| formula | theory | r(B-H), leaving ligand, reactant geometry [angstrom] | total Wiberg-Mayer bond order to the dissociating ligand | relaxed force constant of the breaking bond [N/m] | net Bader charge on the leaving group in the reactant [e] | D_e (frozen fragment geometries) [kJ/mol] |
|---|---|---|---|---|---|---|
| gas-phase reaction BH2(CF3) → BH(CF3) + H | PBE0-D3(BJ) | 1.187 | 0.98 | 394 | -0.60 | 456 |
| gas-phase reaction BHBr2 → BBr2 + H | PBE0-D3(BJ) | 1.185 | 0.95 | 397 | -0.60 | 437 |